HSE06 hybrid DFT run on EuHg₂₃Cd₈S₃₂ (space group P4̄2m, #111) finished: calculated Eg = 0.15 eV
HSE06 hybrid DFT run on CoSbS (space group P2₁3, #198) finished: calculated Eg = 1.40 eV [experimental value: CoSbS (phase not stated): band gap 0.69 eV (from high-temperature resistivity, resistivity Arrhenius fit)]
HSE06 hybrid DFT run on RbY2AsS2 (space group P-3m1) finished: calculated Eg = 1.36 eV
r2SCAN meta-GGA run on LiB₂ (space group P6/mmm, #191) finished: calculated Eg = 0.00 eV
r2SCAN meta-GGA run on Ni2Pt3 (space group R-3m) finished: calculated Eg = 0.00 eV
r2SCAN meta-GGA run on Zn4In8Se15S (space group P1) finished: calculated Eg = 1.51 eV
HSE06 hybrid DFT run on Sr₈Ca₈Y₇Ru₈O₄₅(BO₃) (space group P1, #1) finished: calculated Eg = 2.35 eV
HSE06+D3 run on Pb₃Ti₂O₇ (space group Cmc2₁, #36) finished: calculated Eg = 3.42 eV
r2SCAN meta-GGA run on Mg2ReB4F (space group R-3m) finished: calculated Eg = 0.00 eV
HSE06 hybrid DFT run on CaGe₂O₅ (space group P1̄, #2) finished: calculated Eg = 4.63 eV
HSE06 hybrid DFT run on CdSe₃I₂ (space group P3̄, #147) finished: calculated Eg = 2.34 eV
r2SCANh run on Sr₁₆Ti₆IrNbO₃₂ (space group P1, #1) finished: calculated Eg = 1.96 eV
DD-r2SCANH with spin-orbit coupling run on BaPbHf2O6 (space group Fm-3m) finished: calculated Eg = 4.53 eV
r2SCAN meta-GGA run on TiV₅W₃Ag (space group Pmma, #51) finished: calculated Eg = 0.00 eV
r2SCAN meta-GGA run on Co₂Ni₃Zn₂Ga₂Ge₂ (space group Immm, #71) finished: calculated Eg = 0.00 eV
HSE06 hybrid DFT run on alpha-LiAlO₂ (space group R3̄m, #166) finished: calculated Eg = 8.48 eV
HSE06 hybrid DFT run on Sr₂BiScO₆ (space group P2₁/c, #14) finished: calculated Eg = 3.87 eV
r2SCAN+rVV10 run on Tl₂WO₄ (space group P1̄, #2) finished: calculated Eg = 2.46 eV
HSE06 hybrid DFT run on Cs₂Ge₂O₃ (space group I2₁3, #199) finished: calculated Eg = 2.40 eV
HSE06 hybrid DFT run on orthorhombic PrGaO₃ (remark: 4f levels left out) finished: calculated Eg = 5.52 eV
HSE06 hybrid DFT run on Y₂ZnSe₄ (space group P6₃mc, #186) finished: calculated Eg = 1.78 eV
r2SCAN meta-GGA run on CsAgHfTeS₂ (space group P2₁/m, #11) finished: calculated Eg = 0.00 eV
HSE06 hybrid DFT run on ordered Ba₀.₃₇₅Ca₀.₆₂₅Te (space group R3̄m, #166) finished: calculated Eg = 2.15 eV
HSE06 hybrid DFT run on Cs₄BeGa₃Ti₃O₁₂(AsO₄) (space group P1, #1) finished: calculated Eg = 4.86 eV
HSE06 hybrid DFT run on SiN (space group P-3m1) finished: calculated Eg = 2.81 eV
HSE06 hybrid DFT run on Na₂Mg₅Al₁₈O₃₂F₂ (space group C2/m, #12) finished: calculated Eg = 5.70 eV
HSE06 hybrid DFT run on CsAg5Te3 (space group P42/mnm) finished: calculated Eg = 0.73 eV
HSE06 hybrid DFT run on ScSbSi₂S₆ (space group R3, #146) finished: calculated Eg = 2.21 eV
HSE06 hybrid DFT run on K2CuVS4 (space group Fddd) finished: calculated Eg = 1.86 eV
HSE06 hybrid DFT run on BaPdS2 (space group Cmcm) finished: calculated Eg = 1.22 eV
HSE06 hybrid DFT run on LiAlSnSiN₄ (space group I4̄, #82) finished: calculated Eg = 3.41 eV
r2SCAN meta-GGA run on NbV₃O₁₀ (space group P2₁, #4) finished: calculated Eg = 2.01 eV